Computed values

Hf0.5Zr0.5O2:(Y,P) in the polar Pca2₁ phase, on 3.12% and 3.12% of cation sites respectively, stress-free, one quasi-random Hf15Zr15YPO64 cell, single domain, axis 1 the long one and 3 along the polarization as counted from fluorite
functional: DFT-PBEsol
remark: not checked against measurements
elastic stiffness C44: 80 GPa
elastic stiffness C55: 76 GPa
elastic stiffness C66: 111 GPa

polar orthorhombic (Pca21) ZrO2 with Nd on 6.25% of the cation sites and compensating vacancies on 1.56% of the O sites, (001) film at -2% biaxial strain, one quasi-random Zr30Nd2O63 cell, single domain, axis 1 the long one and 3 along the polarization as counted from fluorite
functional: DFT-PBEsol
remark: not checked against measurements
elastic stiffness C44: 78 GPa
elastic stiffness C55: 80 GPa
elastic stiffness C66: 118 GPa

o-HfO2 (Pca2_1) anion-codoped with N (1.56% of the anion sites) and H (1.56% of the anion sites), stress-free, Hf32O62NH cell, single domain, axis 1 the long one and 3 along the polarization as counted from fluorite
functional: r2SCAN+rVV10
remark: not checked against measurements
elastic stiffness C44: 96 GPa
elastic stiffness C55: 99 GPa
elastic stiffness C66: 138 GPa

Hf0.5Zr0.5O2:(Ba,W) in the polar Pca2₁ phase, on 3.12% and 3.12% of cation sites respectively, stress-free, one quasi-random Hf15Zr15BaWO64 cell, single domain, axis 1 the long one and 3 along the polarization as counted from fluorite
functional: r2SCAN+rVV10
remark: not checked against measurements
elastic stiffness C44: 87 GPa
elastic stiffness C55: 82 GPa
elastic stiffness C66: 120 GPa

polar orthorhombic (Pca21) ZrO2 with Y on 6.25% of the cation sites and W on 3.12% of the cation sites, stress-free, one quasi-random Zr29Y2WO64 cell, single domain, axis 1 the long one and 3 along the polarization as counted from fluorite
functional: DFT-HSE06
remark: not checked against measurements
elastic stiffness C44: 86 GPa
elastic stiffness C55: 74 GPa
elastic stiffness C66: 114 GPa

Sc-substituted polar orthorhombic ZrO2 with Sc on 12.5% of cation sites and 3.12% of the O sites vacant to compensate it, (111) film at 0% biaxial strain, one quasi-random Zr28Sc4O62 cell, single domain, axis 1 the long one and 3 along the polarization as counted from fluorite
functional: DFT-PBEsol
remark: not checked against measurements
elastic stiffness C44: 58 GPa
elastic stiffness C55: 54 GPa
elastic stiffness C66: 79 GPa

polar orthorhombic (Pca21) HfO2 with Y on 12.5% of the cation sites and compensating vacancies on 3.12% of the O sites, with the dopants filling adjacent cation planes in turn, normal to the polar phase's b axis, stress-free, Hf28Y4O62 cell, single domain, axis 1 the long one and 3 along the polarization as counted from fluorite
functional: DFT-HSE06
remark: not checked against measurements
elastic stiffness C44: 81 GPa
elastic stiffness C55: 64 GPa
elastic stiffness C66: 103 GPa

HfO2:(Sr,Ta) in the polar Pca2₁ phase, on 3.12% and 6.25% of cation sites respectively, stress-free, one quasi-random Hf29Ta2SrO64 cell, single domain, axis 1 the long one and 3 along the polarization as counted from fluorite
functional: DFT-HSE06
remark: not checked against measurements
elastic stiffness C44: 96 GPa
elastic stiffness C55: 87 GPa
elastic stiffness C66: 130 GPa